DFT results

As measured, CsGeCl3 (Pm-3m) has a = 5.475 Å (cubic, 448 K). As measured, CsGeCl3 (hexagonal) has a density of 3.15 g/cm³ (298 K). Within PBE, cubic perovskite CsGeCl$_3$ is found to have a ρ$_{calc}$ of 3.402 g/cm3, a mean nearest-neighbour distance of 2.891 Å, an a of 5.339 Å and a mean bond length between the Ge site and its 6 nearest neighbours of 2.670 Å.
Experimentally, MgTe (wurtzite, P63mc) has a density of 3.85 g/cm³. Within PBE, B1 MgTe is found to have a ρ$_{calc}$ of 4.730 g/cm3, a mean nearest-neighbour distance of 2.987 Å, an a of 5.975 Å and a mean bond length between the Te site and its 6 nearest neighbours of 2.987 Å.
Within PBE, ordered Ge$_{0.5}$Si$_{0.5}$O$_2$ in P6$_3$, #173 is found to have a ρ$_{calc}$ of 2.677 g/cm3, a mean nearest-neighbour distance of 1.645 Å, an a of 5.136 Å and a cell length c of 8.944 Å.
Within PBEsol, TiSeS in Imma is found to have a ρ$_{calc}$ of 4.445 g/cm3, a mean nearest-neighbour distance of 2.448 Å, an a of 6.887 Å, a lattice constant b of 7.087 Å, a cell length c of 9.730 Å and a mean bond length between the Ti site and its 6 nearest neighbours of 2.471 Å.
Within PBEsol, Co$_3$Fe in P4/mmm, #123 is found to have a ρ$_{calc}$ of 9.120 g/cm3, a mean nearest-neighbour distance of 2.440 Å, an a of 2.458 Å, a cell length c of 7.014 Å and a shortest Co nearest-neighbor distance of 2.435 Å.
HfSiC$_2$ in P3m1, #156 was studied in PBEsol, where its ρ$_{calc}$ equals 7.391 g/cm3, its mean nearest-neighbour distance equals 1.973 Å, its a equals 3.288 Å, its cell length c equals 16.60 Å and its mean bond length between the Hf site and its 4 nearest neighbours equals 2.116 Å.
ordered Ta$_{0.25}$Nb$_{0.75}$Bi in C2, #5 was studied in PBEsol, where its ρ$_{calc}$ equals 11.99 g/cm3, its mean nearest-neighbour distance equals 2.853 Å, its a equals 5.393 Å, its lattice constant b equals 12.34 Å, its cell length c equals 5.393 Å and its β (conventional cell) equals 90.23 °.
In$_2$AsAlN$_4$ in I$\bar{4}$, #82 was studied in r2SCAN, where its ρ$_{calc}$ equals 5.688 g/cm3, its mean nearest-neighbour distance equals 2.002 Å, its a equals 4.839 Å, its cell length c equals 9.665 Å and its mean bond length between the As site and its 4 nearest neighbours equals 2.151 Å.